## indium gallium zinc oxide (InGaZnO4) in #10, Li_Zn, Ga and Zn ordered in rows, charge +1, spin 1, about C1 symmetry, nucleus: Li with 5 O at 1.90 to 2.30 Å, part of the defect, 1.97 Å from the atom with the most spin
PBEsol on HSE06 geometries results
⁷Li Fermi contact coupling A_iso: -1.96 MHz
b(⁷Li) in A∥ = a + 2b: 0.76 MHz
quadrupole coupling constant χ(⁷Li): -0.06 MHz
net spin within the atom's Voronoi cell: -0.005 electrons

## a-SiO2 (4.1 Si-CH3/nm²), C atom (in C2H5; bonded to 2 H and C, and to Si of the surface) of reacted AlEt3 (split into C4H10Al (on O) and C2H5 (on Si)), 0.69 nm⁻² coverage
PBEsol ΔSCF on r²SCAN+rVV10 geometries results
remark: not checked against measurements; one small patch, and a learned potential made the glass; other products may be lower
XPS chemical shift of C 1s with respect to C bound to 2 H, C and Al in gaseous triethylaluminium: -0.03 eV

## polar o-phase of HfO2 (Pca2₁), (001) growth plane, -1% biaxial strain
r²SCAN+rVV10 results
mass density: 10.706 g/cm^3
effective IR-active phonon frequency: 322 1/cm

## GaCl3 on (1×1)-H/Ru(0001), H at fcc sites, non-dissociative adsorption, θ = 0.99 nm⁻²
r²SCAN+rVV10 results
deformation energy of the surface: 0.12 eV
adsorbate deformation energy: 0.67 eV
interaction term of the adsorption energy, with adsorbate and surface in their deformed geometries: -1.55 eV
E_ads,nl (nonlocal dispersion part of the adsorption energy): -0.49 eV
change in zero-point vibrational energy on adsorption: 0.01 eV
maximum harmonic frequency of the adsorbate: 383 1/cm